At the r2SCAN meta-GGA level, InHf (space group P4/mmm) (spin-unpolarized) shows a formation enthalpy of -0.26 eV per atom.